First-principles data

With rev-vdW-DF2, we obtain for Pt-site Nb in free-standing 1T-PtS2 single layer (remark: not checked against measurements) a formation energy when neutral (from bcc Nb and fcc Pt) of -1.01 eV.

With GGA-PBEsol, we obtain for A1 (fcc) Cu as an ideal crystal (uniaxial tensile strain perpendicular to (513) at 0 K, no Poisson contraction or shear, minimal cell precluding slip, positive in tension) an axial stress at an applied strain of 31.5% of 23.3 GPa, an axial stress at an applied strain of 33% of 23.3 GPa, an axial stress at an applied strain of 36% of 23.2 GPa and an axial stress at an applied strain of 39% of 22.9 GPa.

With PBE0-D3(BJ)//ωB97X-D3(BJ), we obtain for the gas-phase ion-pair formation e⁻ + Mo(NMe2)3 → Mo(NMe2)2⁻ + NMe2⁺ (rearranged) + e⁻ (remark: not checked against measurements) a thermochemical onset at 0 K of 8.65 eV.

Calculations on 4H-SiC (P63mc) with Mn on 6.25% of the Si sites (3.0×10²¹ cm⁻³) (periodic array of neutral dopants, site beside 4 C (quasi-cubic), at the undoped r2SCAN lattice, site symmetry 3m, no spin-orbit coupling) with LAK on r2SCAN geometries (remark: not checked against measurements; another form is close in energy, and other methods may prefer it; the conduction band edge is ill-defined) yield a doping-induced energy shift of the lowest sublevel of the split minority-spin conduction band minimum of -0.240 eV, a minority-spin CB edge spectral weight in the lowest split component of 33 %, a shift of the second-lowest minority-spin CBM-derived level upon doping of -0.150 eV, a minority-spin spectral weight of the second-lowest CBM sublevel of 25 %, an energy shift with doping of the third-lowest level split from the conduction band edge (minority spin) of 0.181 eV and a spectral weight of the third-lowest level into which the conduction band edge splits, minority spin of 21 %.

Calculations on Hf on Ga's site next to interstitial H in β-Ga2O3 (C2/m) (charge 0, on the Ga site with 6 O at 1.94 to 2.07 Å) with r²SCAN (remark: such values missed their lab check) yield an average change in oxygen 1s binding energy from its perfect-crystal value for 2 atoms 1.8 Å from the defect center (initial-state approximation) of -0.17 eV, an O 1s XPS binding energy shift from the pristine host (initial-state approximation, one atom 2.4 Å away from the defect center) of 0.12 eV, an O 1s XPS binding energy shift from the pristine host (initial-state approximation, one atom 2.5 Å away from the defect center) of 0.32 eV, an O 1s XPS binding energy shift from the pristine host (initial-state approximation, one atom 2.6 Å away from the defect center) of -0.32 eV, an O 1s XPS binding energy shift from the pristine host (initial-state approximation, one atom 2.8 Å away from the defect center) of -0.08 eV and an average change in oxygen 1s binding energy from its perfect-crystal value for 2 atoms 3.1 Å from the defect center (initial-state approximation) of -0.03 eV.

With r2SCAN+rVV10, we obtain for the etch step *AlCl + HF(g) → *AlCl-F + H (on 1 O) (HF splitting its H-F bond) on chlorinated (0001) face of α-phase Al2O3 with surface densities of 5.1 nm⁻² for terminal Cl and 5.1 nm⁻² for μ-OH (simulation box with 1.37 nm² in-plane area) a computed E_g of the thin slab before reaction, surface states included of 5.96 eV and a computed E_gap (thin slab, incl. surface states, products adsorbed) of 5.49 eV.

Calculations on ruthenium substituting for cobalt at the coincidence interface between Si-terminated CoSi2(111) and N-terminated WC-type TaN(0001) (substituting for Co 1.4 Å from the interface plane, one solute atom per 0.86 nm², matched at 7:12 surface cells, rotated by 10.9°, TaN strained by -2.2% and -2.2%) with r²SCAN (remark: not checked against measurements; an idealized interface, with no sites tried inside the TaN; a lower structure may exist; the clean interface may be only metastable) yield a solute binding energy relative to a substitutional site in bulk CoSi2, negative if bound of -0.57 eV.

With ωB97M-V without VV10//ωB97X-D3(BJ), we obtain for gaseous Mg(OH)(acac) (name: (acetylacetonato)(hydroxo)magnesium) (remark: not checked against measurements) an average static electronic dipole polarizability of 14.0 Å3.